First-principles data

| crystal | case | theory | net Bader charge of the rhodium atom in the ground state [e] | Q_Bader of Rh (final state, incl. core-hole charge) [e] | spread of initial-state Rh 3d5/2 binding-energy shifts over like sites (maximum minus minimum) [eV] |
|---|---|---|---|---|---|
| bare Rh(111) | surface Rh atom (bonded to 9 Rh, and to O of the adsorbate; 0.1 Å above the adsorbate-free surface's top heavy atom; one of 3 alike) beside intact adsorbed O2, coverage 1.01 per nm² | r²SCAN on r²SCAN+rVV10 geometries | 0.15 | 0.02 | 0.18 |